{"formula": "HgMgS₂", "sg": "Pna2₁", "case": "(0 1 0) face, 4.1 Å film", "xc": "HSE12s", "computed direct gap E_g,dir [eV]": 3.435}
{"formula": "BiO₆ScSr₂", "sg": "P2₁/c", "xc": "r²SCAN+D3(BJ)-ATM", "computed direct gap E_g,dir [eV]": 2.770}